Simulation summary

hexagonal Ca3BSbO3 (space group P63/mmc), substitutional chlorine on the oxygen site (Cl_O), substituted fraction x = 1/18 by r²SCAN (remark: doubtful) => total spin moment ms of the cell 1 μ_B
rhombohedral Sb2Se2Te (space group R-3m), substitutional platinum on the antimony site (Pt_Sb), substituted fraction x = 1/26 by r²SCAN => total spin moment ms of the cell 1 μ_B, highest spin moment of any atom 0.297 μ_B
K2YBiS4 (space group P2/m), neutral Y interstitial, 32-atom cell by r²SCAN => total spin moment ms of the cell 1 μ_B, highest spin moment of any atom 0.306 μ_B
rhombohedral LaSAt (space group R-3m), substitutional chlorine on the sulfur site (Cl_S), substituted fraction x = 1/8 by r²SCAN+D3(BJ) => total spin moment ms of the cell 1 μ_B, highest spin moment of any atom 0.074 μ_B
CaV2O5 (space group Pmmn), Mn substituting for V, 1 in 8 by r²SCAN+rVV10 => total spin moment ms of the cell 2 μ_B, highest spin moment of any atom 2.418 μ_B
trigonal Ba3FeSn2O9 (space group P-3m1), neutral native oxygen interstitial (O_i), 30-atom host supercell by r²SCAN => total spin moment ms of the cell 8 μ_B
tetragonal Cs2MnF2Cl4 (space group I4/mmm), neutral manganese vacancy (V_Mn), 36-atom host supercell by GGA-PBEsol (remark: doubtful: the moment doesn't fit the electron count, so bands are partly filled on this k-mesh) => total spin moment ms of the cell 10.18 μ_B, highest spin moment of any atom 2.522 μ_B
Ba4O3 (space group P-43m), P substituting for O, 1 in 12 by BEEF-vdW (remark: doubtful) => total spin moment ms of the cell 0.003 μ_B, highest spin moment of any atom 0.000 μ_B
Sr2CoZnO2Se2 (space group Cm), F substituting for O (next to 1 Zn), 1 in 8 by r²SCAN (remark: doubtful) => total spin moment ms of the cell 0.333 μ_B, highest spin moment of any atom 2.214 μ_B
tetragonal Rb2CrH5 (space group P4/mmm), neutral rubidium vacancy (V_Rb), 32-atom host supercell by TM (remark: not the ground state) => total spin moment ms of the cell 11 μ_B, highest spin moment of any atom 2.711 μ_B
rhombohedral lithium hexafluoroniobate (LiNbF6) (space group R-3), substitutional oxygen on the fluorine site (O_F), 4.17% O doping by GGA-PBEsol => total spin moment ms of the cell 1 μ_B, highest spin moment of any atom 0.717 μ_B
stishovite (SiO2) (space group P42/mnm), Re substituting for Si, 1 in 16 by vdW-DF-cx => total spin moment ms of the cell 1 μ_B, highest spin moment of any atom 0.655 μ_B
orthorhombic UCoO4 (space group Imma), substitutional chromium on the cobalt site (Cr_Co), substituted fraction x = 1/4 by r²SCAN => total spin moment ms of the cell 13 μ_B, highest spin moment of any atom 2.490 μ_B
rhombohedral WMoS3Te (space group R3m), neutral antisite tellurium on the molybdenum sublattice (Te_Mo), 54-atom host supercell by r²SCAN+D3(BJ)-ATM => total spin moment ms of the cell 1.995 μ_B, highest spin moment of any atom 0.200 μ_B
baddeleyite-type titanium dioxide, substitutional lutetium on the titanium site (Lu_Ti), substituted fraction x = 1/8 by HSE06 (remark: doubtful) => total spin moment ms of the cell 0.250 μ_B, highest spin moment of any atom 0.109 μ_B
trigonal In8P5As3 (space group P3m1), neutral indium vacancy (V_In) (site 6 of 8), 48-atom host supercell by vdW-DF-cx (remark: doubtful: the moment doesn't fit the electron count, so bands are partly filled on this k-mesh) => total spin moment ms of the cell 0.523 μ_B, highest spin moment of any atom 0.141 μ_B
alpha-triphosphorus pentanitride (space group C2/c), substitutional selenium on the nitrogen site (Se_N) (site 2 of 3), substituted fraction x = 1/20 by GGA-PBEsol => total spin moment ms of the cell 1 μ_B, highest spin moment of any atom 0.089 μ_B
monoclinic In6PAs2Sb3 (space group Cm), neutral native arsenic interstitial (As_i), 24-atom host supercell by GGA-PBEsol (remark: doubtful: it relaxed to a cell whose proportions differ from the given one's by over 8%) => total spin moment ms of the cell 0.223 μ_B, highest spin moment of any atom 0.051 μ_B
La2MoO5 (space group I4/m), Sb substituting for Mo, 1 in 4 by vdW-DF-cx => total spin moment ms of the cell 1 μ_B, highest spin moment of any atom 0.382 μ_B
VPt3 (space group Pm-3m), Nb substituting for Pt, 1 in 24 by HSEsol (remark: doubtful) => total spin moment ms of the cell 13.13 μ_B
trigonal Li2CrO2F (space group P-3m1), substitutional zinc on the lithium site (Zn_Li), substituted fraction x = 1/8 by r²SCAN (remark: not the ground state) => total spin moment ms of the cell 11 μ_B, highest spin moment of any atom 2.400 μ_B
IrSF, substitutional lead on the iridium site (Pb_Ir) in a sheet, substituted fraction x = 1/12 by MVS => total spin moment ms of the cell 1 μ_B, highest spin moment of any atom 0.091 μ_B
orthorhombic Tl2PdFBr3 (space group Amm2), substitutional sulfur on the bromine site (S_Br) (site 1 of 2), substituted fraction x = 1/12 by optPBE-vdW (remark: doubtful: the moment doesn't fit the electron count, so bands are partly filled on this k-mesh) => total spin moment ms of the cell 0.630 μ_B, highest spin moment of any atom 0.214 μ_B
W2SeTe3 (space group P-3m1), neutral W-on-Te antisite (site 1 of 3), 48-atom cell by rVV10 (remark: doubtful) => total spin moment ms of the cell 0.185 μ_B, highest spin moment of any atom 0.043 μ_B
triclinic Zn13Fe2S6Se9 (space group P1), two solute atoms far from each other by r²SCAN => total spin moment ms of the cell 8 μ_B, highest spin moment of any atom 3.400 μ_B
tetragonal Fr4TiSe4 (space group I-42m), neutral titanium vacancy (V_Ti), 36-atom host supercell by HSE06 => total spin moment ms of the cell 4 μ_B, highest spin moment of any atom 0.865 μ_B
monoclinic W3MoS2Se6 (space group Cm), neutral antisite sulfur on the tungsten sublattice (S_W) (next to 6 Se), 24-atom host supercell by GGA-PBEsol (remark: doubtful) => total spin moment ms of the cell 0.128 μ_B, highest spin moment of any atom 0.050 μ_B
zinc-blende BeS (space group F-43m), Sn substituting for S, 1 in 16 by GGA-PBEsol => total spin moment ms of the cell 2 μ_B, highest spin moment of any atom 0.226 μ_B
rhombohedral Ba3Cr2S6 (space group R-3c), substitutional strontium on the barium site (Sr_Ba), substituted fraction x = 1/12 by r²SCAN+rVV10 (remark: not the ground state) => total spin moment ms of the cell 24 μ_B, highest spin moment of any atom 2.996 μ_B
Rb3NbSe3Te (space group R3m), neutral Rb interstitial, 32-atom cell by GGA-PBEsol (remark: doubtful: the moment doesn't fit the electron count, so bands are partly filled on this k-mesh) => total spin moment ms of the cell 0.839 μ_B, highest spin moment of any atom 0.163 μ_B
Mg2SiO4 (space group Cmc21), Sc substituting for Mg (4-fold site), 1 in 12 by LDA (remark: doubtful: the moment doesn't fit the electron count, so bands are partly filled on this k-mesh) => total spin moment ms of the cell 0.808 μ_B, highest spin moment of any atom 0.560 μ_B
hexagonal GST-147, substitutional cobalt on the germanium site (Co_Ge), substituted fraction x = 1/4 by r²SCAN (remark: doubtful: the moment doesn't fit the electron count, so bands are partly filled on this k-mesh) => total spin moment ms of the cell 2.778 μ_B, highest spin moment of any atom 2.003 μ_B